{"formula": "LaPI", "sg": "C2/m", "xc": "r2SCAN+rVV10", "number of 5d electrons per lanthanum atom in filled states": 1.8, "number of 4f electrons per lanthanum atom in filled states": 0.2, "lanthanum 4f band centre (filled states only, valence band top at zero) [eV]": -1.56, "number of 3p electrons per phosphorus atom in filled states": 3.7, "phosphorus 3p band centre (filled states only, valence band top at zero) [eV]": -2.40, "number of 5p electrons per iodine atom in filled states": 5.3}
{"formula": "BiCu2Te3", "sg": "Cc", "xc": "r2SCAN+rVV10", "number of 6s electrons per bismuth atom in filled states": 1.9, "Bi 6s-band center vs. EF (occupied states) [eV]": -11.15, "number of 6p electrons per bismuth atom in filled states": 2.7, "number of 3d electrons per copper atom in filled states": 9.8, "Cu 3d-band center vs. EF (occupied states) [eV]": -2.61, "number of 5s electrons per tellurium atom in filled states": 1.8}
{"formula": "LaAgAl4Ge2", "sg": "R-3m", "xc": "r2SCAN meta-GGA", "number of 5d electrons per lanthanum atom in filled states": 2.1, "La 5d-band center vs. EF (occupied states) [eV]": -2.86, "number of 4f electrons per lanthanum atom in filled states": 0.2, "La 4f-band center vs. EF (occupied states) [eV]": -1.94, "number of 4d electrons per silver atom in filled states": 9.6, "Ag 4d-band center vs. EF (occupied states) [eV]": -6.93}
{"formula": "Ag3TaSe2S2", "sg": "Cmm2", "xc": "r2SCAN+rVV10", "number of 4d electrons per silver atom in filled states": 9.7, "silver 4d band centre (filled states only, valence band top at zero) [eV]": -3.85, "number of 5d electrons per tantalum atom in filled states": 3.9, "number of 4p electrons per selenium atom in filled states": 4.6, "selenium 4p band centre (filled states only, valence band top at zero) [eV]": -2.83, "number of 3p electrons per sulfur atom in filled states": 4.7}
{"formula": "Sn5(PO4)6", "sg": "R-3", "xc": "r2SCAN meta-GGA", "number of 5s electrons per tin atom in filled states": 0.9, "tin 5s band centre (filled states only, valence band top at zero) [eV]": -6.10, "number of 5p electrons per tin atom in filled states": 0.9, "tin 5p band centre (filled states only, valence band top at zero) [eV]": -5.58, "number of 3p electrons per phosphorus atom in filled states": 1.0, "phosphorus 3p band centre (filled states only, valence band top at zero) [eV]": -5.37}
{"formula": "Ni(SCN)2", "sg": "C2/m", "xc": "r2SCAN+rVV10", "number of 3p electrons per sulfur atom in filled states": 4.2, "sulfur 3p band centre (filled states only, valence band top at zero) [eV]": -3.32}
{"formula": "LaCu2GaP", "sg": "I4mm", "xc": "r2SCAN meta-GGA", "number of 5d electrons per lanthanum atom in filled states": 2.3, "La 5d-band center vs. EF (occupied states) [eV]": -2.95, "number of 4f electrons per lanthanum atom in filled states": 0.2, "La 4f-band center vs. EF (occupied states) [eV]": -2.21, "number of 3d electrons per copper atom in filled states": 9.7, "Cu 3d-band center vs. EF (occupied states) [eV]": -3.47}
{"formula": "Sr2Zn4SnSi3", "sg": "P-4m2", "xc": "r2SCAN meta-GGA", "number of 3d electrons per zinc atom in filled states": 10, "Zn 3d-band center vs. EF (occupied states) [eV]": -7.94, "number of 5s electrons per tin atom in filled states": 1.6, "Sn 5s-band center vs. EF (occupied states) [eV]": -7.71, "number of 5p electrons per tin atom in filled states": 3.4, "Sn 5p-band center vs. EF (occupied states) [eV]": -3.52}
{"formula": "C15H18N2O4S", "sg": "P-1", "xc": "r2SCAN+rVV10", "number of 2p electrons per nitrogen atom in filled states": 3.5, "nitrogen 2p band centre (filled states only, valence band top at zero) [eV]": -4.94, "number of 3p electrons per sulfur atom in filled states": 3.8, "sulfur 3p band centre (filled states only, valence band top at zero) [eV]": -3.49}
{"formula": "UNTe", "sg": "P4/nmm", "xc": "r2SCAN meta-GGA", "number of 5s electrons per tellurium atom in filled states": 1.7, "Te 5s-band center vs. EF (occupied states) [eV]": -10.61, "number of 5p electrons per tellurium atom in filled states": 4.1, "Te 5p-band center vs. EF (occupied states) [eV]": -2.05}
{"formula": "Tl3I2Cl", "sg": "C2/c", "xc": "r2SCAN+rVV10", "number of 6s electrons per thallium atom in filled states": 1.9, "thallium 6s band centre (filled states only, valence band top at zero) [eV]": -4.05, "number of 6p electrons per thallium atom in filled states": 0.9, "number of 5p electrons per iodine atom in filled states": 5.2, "iodine 5p band centre (filled states only, valence band top at zero) [eV]": -1.58, "number of 3p electrons per chlorine atom in filled states": 5.4}
{"formula": "C15H12AgN3O3S", "sg": "P-1", "xc": "r2SCAN+rVV10", "number of 4d electrons per silver atom in filled states": 9.8, "silver 4d band centre (filled states only, valence band top at zero) [eV]": -1.86, "number of 2p electrons per carbon atom in filled states": 2.8, "carbon 2p band centre (filled states only, valence band top at zero) [eV]": -5.47, "number of 2p electrons per oxygen atom in filled states": 4.5, "oxygen 2p band centre (filled states only, valence band top at zero) [eV]": -3.53}
{"formula": "Ba2FeAs2O6", "sg": "C2/m", "xc": "r2SCAN+U", "number of 5p electrons per barium atom in filled states": 5.9, "barium 5p band centre (filled states only, valence band top at zero) [eV]": -12.21, "number of 3d electrons per iron atom in filled states": 6.2, "iron 3d band centre (filled states only, valence band top at zero) [eV]": -3.42, "number of 4s electrons per arsenic atom in filled states": 1.2, "arsenic 4s band centre (filled states only, valence band top at zero) [eV]": -8.13}
{"formula": "Mn3Sb4(N2H4)2(OH)2S8", "sg": "P-1", "xc": "r2SCAN+rVV10", "number of 3p electrons per sulfur atom in filled states": 4.7, "sulfur 3p band centre (filled states only, valence band top at zero) [eV]": -2.91}
{"formula": "C13H12CrO5", "sg": "P-1", "xc": "r2SCAN+rVV10", "number of 2p electrons per oxygen atom in filled states": 4.5, "oxygen 2p band centre (filled states only, valence band top at zero) [eV]": -5.41}
{"formula": "Pt4AgBi", "sg": "F-43m", "xc": "r2SCAN meta-GGA", "number of 5d electrons per platinum atom in filled states": 9.0, "Pt 5d-band center vs. EF (occupied states) [eV]": -3.17, "number of 4d electrons per silver atom in filled states": 9.9, "Ag 4d-band center vs. EF (occupied states) [eV]": -4.25, "number of 6s electrons per bismuth atom in filled states": 2.0, "Bi 6s-band center vs. EF (occupied states) [eV]": -10.89}
{"formula": "SrCaMn2O6", "sg": "I-42m", "xc": "r2SCAN+U", "number of 3d electrons per manganese atom in filled states": 4.8, "manganese 3d band centre (filled states only, valence band top at zero) [eV]": -4.21, "number of 2p electrons per oxygen atom in filled states": 5.1, "oxygen 2p band centre (filled states only, valence band top at zero) [eV]": -2.44}
{"formula": "Ce2CoRu3", "sg": "R-3m", "xc": "r2SCAN meta-GGA", "number of 5d electrons per cerium atom in filled states": 2.5, "Ce 5d-band center vs. EF (occupied states) [eV]": -2.57, "number of 4f electrons per cerium atom in filled states": 1.1, "Ce 4f-band center vs. EF (occupied states) [eV]": -1.02, "number of 3d electrons per cobalt atom in filled states": 7.6, "Co 3d-band center vs. EF (occupied states) [eV]": -2.81}
{"formula": "AuTe2I", "sg": "Pmma", "xc": "r2SCAN+rVV10", "number of 5d electrons per gold atom in filled states": 9.5, "Au 5d-band center vs. EF (occupied states) [eV]": -5.02, "number of 5s electrons per tellurium atom in filled states": 1.9, "Te 5s-band center vs. EF (occupied states) [eV]": -12.06, "number of 5p electrons per tellurium atom in filled states": 3.9, "Te 5p-band center vs. EF (occupied states) [eV]": -3.91}
{"formula": "YWC2", "sg": "Pnma", "xc": "r2SCAN meta-GGA", "number of 4d electrons per yttrium atom in filled states": 2.0, "number of 5d electrons per tungsten atom in filled states": 4.6, "number of 2p electrons per carbon atom in filled states": 3.3, "C 2p-band center vs. EF (occupied states) [eV]": -3.64}
{"formula": "Rb3HTe", "sg": "Pm-3m", "xc": "r2SCAN+rVV10", "number of 5p electrons per tellurium atom in filled states": 5.3, "tellurium 5p band centre (filled states only, valence band top at zero) [eV]": -0.43}
{"formula": "K2Hg3Ge2Se8", "sg": "Aea2", "xc": "r2SCAN+rVV10", "number of 4p electrons per germanium atom in filled states": 2.3, "number of 4p electrons per selenium atom in filled states": 4.7, "selenium 4p band centre (filled states only, valence band top at zero) [eV]": -2.30}
{"formula": "Cs6H5Br", "sg": "C2/m", "xc": "r2SCAN+rVV10", "number of 5p electrons per cesium atom in filled states": 6.0, "cesium 5p band centre (filled states only, valence band top at zero) [eV]": -8.29, "number of 1s electrons per hydrogen atom in filled states": 1.6, "hydrogen 1s band centre (filled states only, valence band top at zero) [eV]": -0.43, "number of 4p electrons per bromine atom in filled states": 5.8, "bromine 4p band centre (filled states only, valence band top at zero) [eV]": -2.50}
{"formula": "Ce(OH)2Cl", "sg": "P2_1/m", "xc": "r2SCAN+U", "number of 1s electrons per hydrogen atom in filled states": 0.3, "hydrogen 1s band centre (filled states only, valence band top at zero) [eV]": -7.54, "number of 3p electrons per chlorine atom in filled states": 5.5, "chlorine 3p band centre (filled states only, valence band top at zero) [eV]": -3.76}
{"formula": "C7H6N2O8", "sg": "C2", "xc": "r2SCAN+rVV10", "number of 2p electrons per carbon atom in filled states": 2.4, "carbon 2p band centre (filled states only, valence band top at zero) [eV]": -5.19, "number of 1s electrons per hydrogen atom in filled states": 0.5, "hydrogen 1s band centre (filled states only, valence band top at zero) [eV]": -6.86, "number of 2p electrons per oxygen atom in filled states": 4.5, "oxygen 2p band centre (filled states only, valence band top at zero) [eV]": -3.78}
{"formula": "Cs5Cd2Tl11", "sg": "Amm2", "xc": "r2SCAN meta-GGA", "number of 5p electrons per cesium atom in filled states": 5.9, "Cs 5p-band center vs. EF (occupied states) [eV]": -10.61, "number of 4d electrons per cadmium atom in filled states": 10, "Cd 4d-band center vs. EF (occupied states) [eV]": -9.18, "number of 6s electrons per thallium atom in filled states": 1.6, "Tl 6s-band center vs. EF (occupied states) [eV]": -5.94}
{"formula": "NH4V3O8", "sg": "P2_1/m", "xc": "r2SCAN+rVV10", "number of 2p electrons per nitrogen atom in filled states": 4.2, "nitrogen 2p band centre (filled states only, valence band top at zero) [eV]": -6.72, "number of 1s electrons per hydrogen atom in filled states": 0.4, "hydrogen 1s band centre (filled states only, valence band top at zero) [eV]": -6.74, "number of 3d electrons per vanadium atom in filled states": 2.9, "vanadium 3d band centre (filled states only, valence band top at zero) [eV]": -3.15}
{"formula": "LaPd5Sb2", "sg": "Immm", "xc": "r2SCAN meta-GGA", "number of 5d electrons per lanthanum atom in filled states": 1.9, "La 5d-band center vs. EF (occupied states) [eV]": -2.50, "number of 4f electrons per lanthanum atom in filled states": 0.2, "La 4f-band center vs. EF (occupied states) [eV]": -1.84, "number of 4d electrons per palladium atom in filled states": 9.3, "Pd 4d-band center vs. EF (occupied states) [eV]": -3.02}
{"formula": "Sr2Zn4In3Sn", "sg": "P-4m2", "xc": "r2SCAN meta-GGA", "number of 3d electrons per zinc atom in filled states": 10, "Zn 3d-band center vs. EF (occupied states) [eV]": -7.53, "number of 5s electrons per indium atom in filled states": 1.6, "In 5s-band center vs. EF (occupied states) [eV]": -5.63, "number of 5p electrons per indium atom in filled states": 3.1, "In 5p-band center vs. EF (occupied states) [eV]": -2.31}
{"formula": "BaYbCo4O7", "sg": "Cc", "xc": "r2SCAN+U", "number of 3d electrons per cobalt atom in filled states": 7.1, "cobalt 3d band centre (filled states only, valence band top at zero) [eV]": -3.29, "number of 2p electrons per oxygen atom in filled states": 5.2, "oxygen 2p band centre (filled states only, valence band top at zero) [eV]": -3.33}
{"formula": "Li2InI3", "sg": "C2/m", "xc": "r2SCAN+rVV10", "number of 5s electrons per indium atom in filled states": 1.9, "indium 5s band centre (filled states only, valence band top at zero) [eV]": -2.60, "number of 5p electrons per indium atom in filled states": 1.0, "number of 5p electrons per iodine atom in filled states": 5.5, "iodine 5p band centre (filled states only, valence band top at zero) [eV]": -1.86}
{"formula": "Mg2Pd3Ag", "sg": "P-3m1", "xc": "r2SCAN meta-GGA", "number of 4d electrons per palladium atom in filled states": 9.6, "Pd 4d-band center vs. EF (occupied states) [eV]": -2.94, "number of 4d electrons per silver atom in filled states": 9.8, "Ag 4d-band center vs. EF (occupied states) [eV]": -4.82}